Relaxed structures from a DFT study of the In vacancy at the P core of the 30° Shockley partial in InP (F-43m)

They can include metastable forms and reference structures, such as a clean host or a free molecule. Learned potentials proposed many of the starting structures, and made any amorphous part.

The defect in the dipole's cell (In287P288, charge +1), relaxed in r2SCAN:
575
Lattice="22.3452 -20.4671 0.9988 21.172 20.4671 -0.9253 0 0 16.707" pbc="T T T"
P 13.015 9.801 -0.424
In 27.544 7.207 -0.255
P 27.512 9.768 -0.25
In 15.445 10.638 -0.287
In 29.91 10.611 -0.335
P 15.482 13.198 -0.255
P 17.891 6.388 -0.247
P 25.137 6.369 -0.201
In 20.313 7.228 -0.203
P 20.295 9.786 -0.212
In 22.71 10.633 -0.201
P 22.733 13.195 -0.152
In 17.907 14.045 -0.171
In 25.141 14.043 -0.182
P 17.993 16.602 -0.072
P 25.262 16.605 -0.053
In 20.418 17.467 -0.046
In 27.99 -2.98 0.216
In 13.471 -3.024 0.345
P 32.983 -3.735 0.357
In 32.955 -6.314 0.469
P 8.735 -7.311 0.626
In 11.132 -6.494 0.597
In 6.504 -3.012 0.805
In 35.427 -2.925 0.845
P 11.021 -3.934 0.885
P 6.603 -0.441 0.948
In 4.185 0.441 1.031
P 42.983 -0.441 1.112
In 40.583 0.425 1.174
P 35.63 -0.395 1.283
P 4.436 2.992 1.254
In 6.861 3.873 1.273
P 6.926 6.416 1.409
In 35.928 3.882 1.52
P 11.788 2.877 1.635
P 35.967 6.435 1.562
In 9.369 7.22 1.582
In 11.802 10.682 1.645
In 12 0.321 1.696
P 33.523 3.121 1.689
P 14.215 6.341 1.732
In 31.143 7.262 1.705
P 31.128 9.81 1.739
In 14.248 3.77 1.796
P 28.756 6.373 1.826
In 16.647 7.204 1.83
P 16.65 9.768 1.811
In 26.323 10.625 1.847
P 19.165 2.971 1.925
P 26.417 2.962 1.945
In 21.584 3.818 1.949
In 28.819 3.812 1.882
P 21.519 6.374 1.891
In 23.934 7.22 1.887
P 23.913 9.782 1.884
In 19.072 10.622 1.874
P 19.104 13.184 1.919
P 26.341 13.197 1.894
In 21.519 14.039 1.941
P 31.264 -0.454 1.968
P 21.6 16.599 2.04
In 24.008 17.467 2.016
P 16.92 -0.438 2.14
P 24.16 -0.445 2.085
In 19.327 0.423 2.102
In 26.564 0.407 2.054
P 21.911 -3.84 2.235
In 24.329 -2.995 2.247
P 19.539 -17.482 2.301
In 21.945 -16.619 2.252
P 22.009 -14.061 2.334
In 24.422 -13.207 2.335
P 19.579 -7.242 2.342
In 21.991 -6.394 2.32
P 29.23 -3.835 2.339
In 17.094 -2.989 2.262
In 33.512 0.653 2.33
In 17.199 -13.2 2.399
P 17.201 -10.645 2.426
P 24.445 -10.649 2.36
In 19.608 -9.798 2.368
In 26.864 -9.799 2.4
P 26.854 -7.242 2.366
In 14.763 -6.431 2.441
In 29.279 -6.391 2.442
P 14.699 -3.873 2.386
In 31.654 -2.95 2.381
P 31.733 -10.675 2.541
In 12.379 -9.866 2.57
P 12.377 -7.316 2.624
P 34.172 -7.211 2.586
In 7.593 -6.498 2.744
P 9.941 -3.048 2.698
In 36.609 -6.395 2.82
P 7.856 -3.91 2.813
P 36.674 -3.836 2.917
In 39.123 -3.007 3.02
P 3.01 -0.438 3.113
In 7.435 0.591 3.079
P 39.383 -0.458 3.243
In 0.607 0.437 3.163
In 36.988 0.373 3.354
P 8.114 2.992 3.392
P 37.102 2.959 3.575
In 10.617 3.716 3.732
P 10.579 6.297 3.694
In 34.773 7.253 3.674
In 32.377 3.973 3.805
P 32.342 6.502 3.8
In 12.999 7.209 3.805
P 13.008 9.782 3.751
In 29.916 10.589 3.85
P 15.474 2.942 3.923
P 17.868 6.353 3.929
In 27.544 7.208 3.917
P 27.51 9.765 3.927
In 15.435 10.634 3.888
P 15.466 13.198 3.92
P 22.798 2.961 4.043
P 30.031 2.96 3.958
In 17.917 3.793 3.993
In 25.204 3.808 4.025
P 25.138 6.364 3.973
In 20.292 7.207 3.972
P 20.283 9.768 3.963
In 22.698 10.62 3.975
P 22.723 13.183 4.019
In 17.892 14.04 4.008
In 25.132 14.03 3.993
P 12.982 -0.454 4.1
In 15.503 0.389 4.114
In 30.118 0.38 4.096
P 17.966 16.599 4.116
P 25.246 16.597 4.055
In 20.386 17.465 4.135
P 27.724 -0.455 4.18
P 20.559 -0.447 4.17
In 22.957 0.41 4.164
P 23.142 -17.474 4.34
In 25.558 -16.61 4.342
In 20.7 -2.997 4.319
In 18.321 -16.631 4.399
P 25.632 -14.055 4.428
In 20.795 -13.21 4.428
In 23.225 -9.8 4.445
P 23.203 -7.243 4.418
In 18.376 -6.401 4.434
In 25.623 -6.4 4.443
P 18.293 -3.848 4.351
P 25.554 -3.846 4.356
In 13.372 -2.978 4.369
In 27.977 -2.996 4.401
P 18.389 -14.068 4.476
In 28.049 -13.192 4.489
P 20.811 -10.65 4.456
P 28.091 -10.634 4.502
In 16 -9.814 4.527
P 15.975 -7.26 4.515
P 30.536 -7.216 4.55
P 10.94 -3.88 4.535
P 32.997 -3.725 4.532
P 13.6 -10.669 4.637
In 30.522 -9.787 4.609
In 32.959 -6.307 4.645
In 11.102 -6.481 4.669
P 8.722 -7.327 4.839
In 6.499 -3.041 4.916
In 35.468 -2.968 5.017
In 33.597 0.645 5.129
P 6.622 -0.476 5.178
In 4.187 0.437 5.219
P 42.904 -0.442 5.298
In 40.507 0.427 5.376
P 4.434 2.986 5.428
P 35.848 -0.47 5.488
In 6.86 3.856 5.5
P 6.927 6.406 5.578
In 35.953 3.889 5.683
P 35.976 6.439 5.753
In 9.369 7.212 5.759
In 11.801 10.679 5.819
P 11.832 2.879 5.894
P 33.565 3.096 5.863
P 14.224 6.358 5.918
In 31.137 7.271 5.91
P 31.128 9.814 5.932
In 14.267 3.796 6.001
In 28.808 3.817 6.026
P 28.751 6.377 6
In 16.654 7.214 6.006
P 16.651 9.774 5.983
In 19.074 10.622 6.049
In 26.302 10.595 6.026
P 19.161 2.962 6.092
P 26.408 2.962 6.118
In 21.58 3.806 6.121
P 21.512 6.362 6.064
In 23.925 7.203 6.061
P 23.894 9.761 6.06
P 19.104 13.182 6.09
P 26.292 13.152 6.076
In 21.518 14.038 6.113
P 16.875 -0.441 6.169
P 31.466 -0.384 6.172
In 19.294 0.41 6.203
P 21.606 16.598 6.197
In 24.021 17.462 6.17
P 24.134 -0.451 6.274
In 26.528 0.408 6.254
In 21.925 -16.614 6.433
P 14.613 -3.853 6.448
P 21.906 -3.843 6.422
In 17.026 -2.989 6.394
In 24.323 -2.999 6.429
In 12.048 0.365 6.414
P 19.518 -17.481 6.479
P 22 -14.056 6.512
In 24.413 -13.196 6.514
P 24.445 -10.64 6.537
P 19.574 -7.239 6.53
P 26.863 -7.23 6.544
In 21.987 -6.396 6.503
P 29.256 -3.812 6.513
In 17.205 -13.195 6.579
P 17.2 -10.64 6.614
In 19.608 -9.795 6.551
In 26.865 -9.788 6.582
In 14.74 -6.411 6.583
In 29.29 -6.373 6.618
In 31.683 -2.907 6.558
P 31.733 -10.683 6.712
In 12.371 -9.844 6.718
P 12.351 -7.29 6.723
P 34.169 -7.215 6.761
In 7.519 -6.493 6.938
In 9.892 -3.114 6.882
In 36.605 -6.401 7.009
P 7.52 -3.942 7.029
P 36.662 -3.844 7.124
In 39.103 -2.993 7.211
P 2.972 -0.442 7.267
In 0.583 0.438 7.311
In 7.663 0.484 7.331
P 39.326 -0.441 7.469
In 36.929 0.453 7.61
P 8.088 2.992 7.59
P 9.906 -0.638 7.707
P 37.102 3.011 7.769
In 10.569 3.759 7.916
P 10.577 6.333 7.878
In 34.758 7.278 7.853
P 13.011 9.797 7.929
In 32.365 3.89 7.956
P 32.353 6.445 7.971
In 13.001 7.227 7.986
In 29.904 10.622 8.027
P 15.547 2.976 8.104
P 29.995 2.995 8.125
P 17.891 6.387 8.106
In 20.311 7.223 8.149
In 27.543 7.201 8.098
P 20.285 9.778 8.141
P 27.51 9.76 8.105
In 15.442 10.635 8.066
P 15.479 13.196 8.098
In 30.172 0.447 8.202
P 22.795 2.96 8.22
In 17.962 3.836 8.169
In 25.206 3.806 8.204
P 25.134 6.362 8.151
In 22.698 10.621 8.153
P 22.705 13.179 8.199
In 17.904 14.043 8.182
In 25.108 14.024 8.175
P 13.494 -0.487 8.346
P 20.494 -0.437 8.329
P 27.775 -0.437 8.327
In 15.835 0.438 8.308
In 22.908 0.405 8.338
P 17.991 16.601 8.28
P 25.148 16.581 8.265
In 20.416 17.466 8.31
P 23.135 -17.474 8.509
In 25.55 -16.602 8.514
P 18.241 -3.829 8.503
P 25.562 -3.836 8.532
In 20.66 -2.988 8.483
In 18.332 -16.619 8.587
P 25.63 -14.048 8.598
In 20.798 -13.204 8.61
P 20.814 -10.645 8.636
In 23.227 -9.795 8.626
P 23.208 -7.239 8.596
In 18.346 -6.386 8.607
In 25.627 -6.39 8.62
In 13.532 -3.035 8.605
In 27.987 -2.98 8.571
P 18.392 -14.058 8.659
In 28.054 -13.202 8.666
P 28.092 -10.642 8.677
In 15.977 -9.793 8.702
P 15.936 -7.232 8.683
P 30.534 -7.22 8.725
P 32.986 -3.736 8.712
P 13.567 -10.627 8.821
In 30.521 -9.792 8.782
In 32.957 -6.315 8.822
P 11.21 -4.049 8.822
In 11.168 -6.57 8.861
P 8.737 -7.3 9.001
In 6.356 -3.008 9.131
In 35.431 -2.927 9.201
P 6.391 -0.447 9.303
In 4.062 0.48 9.399
P 42.966 -0.443 9.491
In 40.57 0.423 9.539
P 35.635 -0.396 9.641
P 4.411 3.014 9.606
In 6.858 3.854 9.674
P 6.924 6.407 9.766
In 35.927 3.893 9.881
P 35.963 6.449 9.93
In 9.363 7.227 9.942
P 9.982 -0.64 9.955
P 11.898 2.939 10.027
P 33.525 3.122 10.045
In 11.803 10.686 9.999
P 14.249 6.395 10.091
In 31.142 7.278 10.062
P 31.128 9.828 10.099
In 14.31 3.841 10.161
In 28.819 3.817 10.237
P 21.524 6.375 10.244
P 28.758 6.38 10.182
In 16.675 7.236 10.186
In 23.936 7.217 10.24
P 16.662 9.793 10.165
P 23.906 9.775 10.237
In 19.083 10.636 10.229
In 26.314 10.617 10.199
P 26.315 13.176 10.243
P 31.266 -0.451 10.322
P 19.179 2.976 10.276
P 26.417 2.965 10.298
In 21.593 3.82 10.301
P 19.107 13.194 10.275
In 21.521 14.044 10.3
P 24.151 -0.443 10.428
In 12.258 0.423 10.365
In 19.336 0.426 10.434
In 26.558 0.409 10.404
P 21.596 16.603 10.4
In 24.004 17.473 10.385
P 16.936 -0.428 10.457
In 21.934 -16.616 10.611
P 21.89 -3.834 10.584
In 17.081 -2.981 10.616
In 24.312 -2.993 10.597
P 19.532 -17.484 10.657
P 22.006 -14.059 10.689
In 24.418 -13.202 10.694
P 24.444 -10.645 10.715
In 19.601 -9.789 10.723
P 19.564 -7.231 10.695
P 26.854 -7.238 10.72
In 21.979 -6.389 10.673
P 14.684 -3.847 10.729
P 29.231 -3.833 10.691
In 31.655 -2.949 10.734
In 33.515 0.654 10.685
In 17.196 -13.189 10.755
P 17.191 -10.631 10.781
In 26.863 -9.794 10.756
In 14.741 -6.403 10.789
In 29.279 -6.388 10.793
P 31.733 -10.669 10.892
In 12.366 -9.806 10.94
P 34.175 -7.208 10.939
In 9.985 -3.093 10.858
P 12.341 -7.248 10.996
In 7.537 -6.438 11.092
In 36.612 -6.393 11.175
P 7.585 -3.885 11.157
In 7.853 0.433 11.206
P 36.682 -3.835 11.273
In 39.135 -3.008 11.382
P 3.001 -0.436 11.51
In 0.607 0.437 11.545
P 39.386 -0.459 11.614
In 36.991 0.372 11.714
P 8.152 2.943 11.725
P 37.104 2.958 11.928
P 10.591 6.335 12.045
In 34.764 7.293 12.035
In 10.611 3.757 12.059
P 13.016 9.803 12.107
In 32.379 3.98 12.158
P 32.344 6.511 12.152
In 13.01 7.232 12.161
In 15.444 10.649 12.244
In 29.924 10.657 12.196
P 15.537 2.984 12.281
P 30.032 2.966 12.312
P 17.895 6.384 12.284
P 25.149 6.377 12.327
In 20.315 7.228 12.327
In 27.554 7.23 12.272
P 20.298 9.786 12.317
P 27.526 9.79 12.279
In 22.711 10.635 12.329
P 15.474 13.21 12.277
In 25.144 14.054 12.346
In 30.116 0.385 12.447
P 22.805 2.969 12.4
In 17.962 3.828 12.351
In 25.21 3.818 12.38
P 22.736 13.197 12.375
In 17.901 14.049 12.367
P 25.243 16.618 12.438
P 27.721 -0.451 12.531
P 20.566 -0.439 12.514
In 15.686 0.44 12.513
In 22.963 0.416 12.513
P 17.984 16.606 12.479
In 20.412 17.466 12.508
P 13.269 -0.443 12.556
P 23.137 -17.471 12.694
In 25.551 -16.602 12.701
P 18.272 -3.836 12.717
P 25.548 -3.841 12.704
In 20.686 -2.99 12.675
In 18.322 -16.629 12.755
P 18.39 -14.065 12.828
P 25.632 -14.047 12.784
In 20.796 -13.208 12.784
In 28.052 -13.19 12.844
P 20.81 -10.647 12.807
In 23.224 -9.797 12.8
P 23.199 -7.239 12.768
In 18.361 -6.391 12.789
In 25.62 -6.395 12.795
In 13.457 -2.994 12.804
In 27.973 -2.993 12.752
P 28.093 -10.631 12.855
In 15.99 -9.794 12.883
P 15.954 -7.24 12.87
P 30.537 -7.21 12.902
P 32.999 -3.723 12.885
P 13.58 -10.62 13.011
In 30.521 -9.779 12.959
In 32.961 -6.304 12.998
In 11.108 -6.318 13.066
P 11.04 -3.727 13.134
P 8.741 -7.252 13.169
In 6.481 -2.974 13.291
In 35.47 -2.968 13.37
P 6.81 -0.422 13.429
In 4.356 0.435 13.527
In 33.594 0.647 13.483
P 42.923 -0.441 13.684
In 40.522 0.426 13.744
P 35.844 -0.47 13.843
P 4.457 2.991 13.765
In 6.885 3.835 13.798
P 6.938 6.395 13.92
In 35.953 3.891 14.031
P 35.977 6.442 14.095
In 9.367 7.233 14.101
P 11.865 2.929 14.211
P 33.566 3.098 14.214
In 11.803 10.687 14.174
In 14.287 3.821 14.339
P 14.244 6.382 14.269
In 31.141 7.289 14.257
P 16.664 9.792 14.338
P 31.129 9.837 14.272
In 28.81 3.826 14.379
P 21.527 6.378 14.421
P 28.756 6.389 14.354
In 16.67 7.233 14.358
In 23.939 7.223 14.415
P 23.914 9.783 14.414
In 19.087 10.637 14.403
In 26.322 10.628 14.375
P 19.122 13.196 14.448
P 26.33 13.192 14.425
P 31.463 -0.383 14.523
P 19.18 2.974 14.456
P 26.411 2.968 14.473
In 21.595 3.822 14.48
In 21.538 14.052 14.471
P 16.965 -0.439 14.571
P 24.134 -0.445 14.63
In 19.361 0.423 14.58
In 26.528 0.413 14.608
P 21.649 16.611 14.575
In 24.075 17.472 14.559
In 12.093 0.402 14.66
P 19.524 -17.481 14.834
In 21.932 -16.617 14.79
P 21.908 -3.838 14.772
In 17.044 -2.989 14.798
In 24.324 -2.994 14.78
P 22.004 -14.058 14.867
In 17.207 -13.192 14.929
In 24.417 -13.198 14.872
P 24.447 -10.64 14.891
In 19.609 -9.793 14.901
In 26.867 -9.786 14.934
P 19.574 -7.237 14.877
P 26.863 -7.228 14.895
In 21.986 -6.393 14.854
P 14.629 -3.858 14.911
P 29.255 -3.811 14.863
In 31.682 -2.906 14.909
P 17.201 -10.637 14.96
In 14.742 -6.408 14.961
In 29.29 -6.372 14.97
P 31.734 -10.665 15.064
In 12.354 -9.766 15.097
P 12.318 -7.192 15.137
P 34.172 -7.208 15.116
In 7.555 -6.421 15.273
In 36.608 -6.396 15.365
P 7.614 -3.861 15.378
In 9.968 -2.902 15.425
P 36.664 -3.84 15.479
In 39.106 -2.992 15.566
P 3.09 -0.43 15.595
In 7.916 0.466 15.624
In 0.669 0.432 15.667
P 39.324 -0.441 15.824
P 8.097 3.008 15.914
In 36.928 0.453 15.962
P 10.2 -0.46 16.14
P 37.104 3.009 16.116
In 10.553 3.787 16.209
P 10.581 6.355 16.217
In 34.759 7.27 16.193
In 32.364 3.891 16.305
P 32.352 6.446 16.316
In 13.004 7.232 16.333
P 15.537 2.964 16.456
P 29.995 2.995 16.476
In 17.953 3.836 16.525
P 13.551 -0.51 16.625
In 30.171 0.447 16.555
P 22.8 2.964 16.58
In 25.209 3.811 16.561
P 20.515 -0.435 16.714
P 27.775 -0.437 16.68
In 15.88 0.433 16.688
In 22.925 0.41 16.707
In 20.687 -2.987 16.847
P 23.159 -17.476 16.862
In 18.335 -16.621 16.939
In 25.577 -16.617 16.858
P 23.211 -7.239 16.946
P 18.277 -3.839 16.878
P 25.566 -3.835 16.882
P 18.394 -14.06 17.008
P 25.64 -14.06 16.952
In 20.8 -13.206 16.962
In 28.062 -13.206 17.002
P 20.817 -10.647 16.985
P 28.094 -10.644 17.028
In 23.23 -9.796 16.977
P 15.953 -7.248 17.041
In 18.361 -6.396 16.965
In 25.629 -6.39 16.971
In 15.987 -9.806 17.056
In 30.521 -9.79 17.137
P 30.533 -7.219 17.08
P 13.576 -10.638 17.153
